Computed values

We ran r2SCAN+rVV10 on (001)-oriented polar orthorhombic Hf0.5Zr0.5O2 (space group Pca2_1) between short-circuited tantalum-terminated TaN(111) electrodes (8 cation planes thick, ordered alloy, rock-salt TaN strained to fit the film, abrupt single-domain model, polarization counted from cubic fluorite, with 1/2 O removed for each outermost cation at its top interface, polarized away from the top interface, at the interface that the polarization points toward) (remark: not checked against measurements; an electrode reconstructed) and found that its areal density of contacts from the film's Hf to the electrode's Ta is 15.1 per nm², its shortest length of contacts from the film's Hf to the electrode's Ta is 2.92 Å and its mean length of contacts from the film's Hf to the electrode's Ta is 3.36 Å.